Calculated properties

When AlPO$_{4}$ with ATO topology at 325 K and 4 bar is calculated with PBE-D3(BJ), the lattice energy relative to the quartz form is 8.06 kJ/mol per T. We ran PBE-D3(BJ) on zeolitic SiO$_{2}$ (IZA code LAU) under 3 bar at 250 K and found that its lattice energy relative to the quartz form is 11.5 kJ/mol per T.